First-principles data

Compound & Symmetry & Case & Method & Remark & Result \\
\hline
Ta$_{2}$Ni$_{2}$Ga & Cmmm & - & PBEsol & - & minimum optical phonon frequency ω$_{min}$ at the Γ point (imaginary modes negative) 69.09 cm^-1; e-ph coupling constant 0.464; electron mean free path at 300 K 4.825 nm \\
Hg$_{2}$CuSbS$_{4}$ & I$\bar{4}$2m & - & r²SCAN & - & minimum optical phonon frequency ω$_{min}$ at the Γ point (imaginary modes negative) 18.98 cm^-1 \\
MoPd4 & I4/m & +3% biaxial strain in the (001) plane, other dimensions held & r²SCAN & - & minimum optical phonon frequency ω$_{min}$ at the Γ point (imaginary modes negative) 121.3 cm^-1 \\
gurimite (barium orthovanadate) & - & - & r²SCAN & - & minimum optical phonon frequency ω$_{min}$ at the Γ point (imaginary modes negative) 40.89 cm^-1; average ε$_{∞}$ 3.680; static refractive index n(0) averaged over directions 1.918; refractive index difference n$_{e}$ − n$_{o}$ 0.011 \\
In$_{7}$As$_{2}$Sb$_{5}$ & R3m & -0.75% uniaxial strain along [11-20] & PBEsol & - & minimum optical phonon frequency ω$_{min}$ at the Γ point (imaginary modes negative) 19.97 cm^-1 \\
NbTiC & P4/nmm & - & PBEsol & - & minimum optical phonon frequency ω$_{min}$ at the Γ point (imaginary modes negative) 132.7 cm^-1; phonon resistivity ρ$_{ph}$ parallel to c at T = 300 K 203.6 micro-ohm cm; e-ph coupling constant 0.494; electron mean free path at 300 K 3.436 nm \\
TaHf$_{2}$AlB$_{8}$ & P6/mmm & - & PET-OMAD-S (machine-learned potential) & - & minimum optical phonon frequency ω$_{min}$ at the Γ point (imaginary modes negative) 73.45 cm^-1 \\
rhombohedral molybdenum disulfide & - & -2% uniaxial strain along [1-100] & GFN1-xTB (tight binding) & doubtful: it relaxed to a cell whose proportions differ from the given one's by over 8% & minimum optical phonon frequency ω$_{min}$ at the Γ point (imaginary modes negative) 239.1 cm^-1 \\
AgTeO$_{3}$ & P2$_{1}$/m & - & HSE06 & - & minimum optical phonon frequency ω$_{min}$ at the Γ point (imaginary modes negative) 23.67 cm^-1 \\
Pd$_{3}$TeS$_{2}$Se$_{3}$ & P3m1 & - & rVV10 & - & minimum optical phonon frequency ω$_{min}$ at the Γ point (imaginary modes negative) 32.02 cm^-1 \\
Zr2Zn2GaAl & P-6m2 & - & HSE06 & - & minimum optical phonon frequency ω$_{min}$ at the Γ point (imaginary modes negative) 67.28 cm^-1 \\
Ba$_{2}$HfTiRh$_{2}$Sb$_{4}$ & C222 & - & PBEsol & - & minimum optical phonon frequency ω$_{min}$ at the Γ point (imaginary modes negative) 39.62 cm^-1 \\
γ-InSe & R3m & -2% uniaxial strain along [1-100] & rVV10 & - & minimum optical phonon frequency ω$_{min}$ at the Γ point (imaginary modes negative) 37.07 cm^-1 \\
Hf$_{2}$C & P$\bar{3}$1m & - & PET-OMAD-S (machine-learned potential) & - & minimum optical phonon frequency ω$_{min}$ at the Γ point (imaginary modes negative) 101.5 cm^-1 \\
Al2CO & I-42d & -1% uniaxial strain along [100] & r²SCAN & - & minimum optical phonon frequency ω$_{min}$ at the Γ point (imaginary modes negative) 277.9 cm^-1; κ$_{l}$,avg (300 K) 43.68 W/m·K; 300 K lattice thermal conductivity (LTC) transverse to the c axis 41.50 W/m·K; κ$_{L}$,c(300 K) 48.03 W/m·K; mean phonon thermal conductivity κ$_{ph}$ at 300 K, excluding phonon-isotope scattering 43.75 W/m·K \\
B$_{4}$P$_{2}$AsSb & Pmm2 & - & r²SCAN & - & minimum optical phonon frequency ω$_{min}$ at the Γ point (imaginary modes negative) 141.9 cm^-1; κ$_{l}$,avg (300 K) 182.1 W/m·K; mean phonon thermal conductivity κ$_{ph}$ at 300 K, excluding phonon-isotope scattering 218.4 W/m·K \\
Sc$_{2}$AsPO$_{6}$ & R3m & - & PBEsol & - & minimum optical phonon frequency ω$_{min}$ at the Γ point (imaginary modes negative) 87.31 cm^-1; average ε$_{∞}$ 3.954; static refractive index n(0) averaged over directions 1.988; refractive index difference n$_{e}$ − n$_{o}$ -0.137 \\
antifluorite Mg2Ge & Fm-3m & - & r²SCAN & - & minimum optical phonon frequency ω$_{min}$ at the Γ point (imaginary modes negative) 220.2 cm^-1 \\
Ni$_{2}$CuAl$_{3}$ & Cmmm & at 10 GPa & PET-OMat-S (machine-learned potential) & - & minimum optical phonon frequency ω$_{min}$ at the Γ point (imaginary modes negative) 86.86 cm^-1 \\
Hf$_{2}$PtSe$_{6}$ & P$\bar{3}$m1 & - & rVV10 & - & minimum optical phonon frequency ω$_{min}$ at the Γ point (imaginary modes negative) 19.46 cm^-1 \\
CdPb$_{3}$Te$_{4}$ & Pmm2 & - & r²SCAN & - & minimum optical phonon frequency ω$_{min}$ at the Γ point (imaginary modes negative) 21.82 cm^-1 \\
ordered MgTe$_{0.25}$Se$_{0.75}$ & Pm$\bar{3}$m & +1% biaxial strain in the (111) plane & HISS & - & minimum optical phonon frequency ω$_{min}$ at the Γ point (imaginary modes negative) 59.82 cm^-1 \\
Mn$_{2}$Fe$_{2}$PdPt & P2/m & - & HSE06 & not the ground state & minimum optical phonon frequency ω$_{min}$ at the Γ point (imaginary modes negative) 80.70 cm^-1 \\
Pt$_{3}$MoSe$_{2}$Te$_{6}$ & P3m1 & - & rVV10 & - & minimum optical phonon frequency ω$_{min}$ at the Γ point (imaginary modes negative) 11.75 cm^-1 \\
BeInAlSe$_{4}$ & I$\bar{4}$ & - & PET-OMAD-S (machine-learned potential) & - & minimum optical phonon frequency ω$_{min}$ at the Γ point (imaginary modes negative) 75.20 cm^-1 \\
CdZnHg2STe3 & Amm2 & - & r²SCAN & - & minimum optical phonon frequency ω$_{min}$ at the Γ point (imaginary modes negative) 20.30 cm^-1 \\
Zn2MoO5 & C2 & at 6 GPa & r²SCAN & - & minimum optical phonon frequency ω$_{min}$ at the Γ point (imaginary modes negative) 118.1 cm^-1 \\
ordered Ge$_{0.5}$Si$_{4.5}$C & Pmm2 & +2.4% uniaxial strain along [100] & PET-MAD-S 1.6 (machine-learned potential) & - & minimum optical phonon frequency ω$_{min}$ at the Γ point (imaginary modes negative) 89.02 cm^-1 \\
CsCl2 & I4/mmm & - & PBEsol & - & minimum optical phonon frequency ω$_{min}$ at the Γ point (imaginary modes negative) 20.14 cm^-1; average ε$_{∞}$ 3.211; static refractive index n(0) averaged over directions 1.792; refractive index difference n$_{e}$ − n$_{o}$ 0.674 \\
Mg$_{3}$Mn$_{3}$Se$_{4}$Te$_{2}$ & P3m1 & +3% biaxial strain in the (0001) plane, other dimensions held & CHGNet 0.3.0+D3(BJ) (machine-learned potential) & not the ground state & minimum optical phonon frequency ω$_{min}$ at the Γ point (imaginary modes negative) 10.42 cm^-1 \\
CaGeN & P4/nmm & +3% uniaxial strain along [001], other dimensions held & HSE06 & - & minimum optical phonon frequency ω$_{min}$ at the Γ point (imaginary modes negative) 127.3 cm^-1 \\
ordered Zn$_{0.5}$Hg$_{0.5}$O & R$\bar{3}$m & - & PBEsol & - & minimum optical phonon frequency ω$_{min}$ at the Γ point (imaginary modes negative) 94.04 cm^-1 \\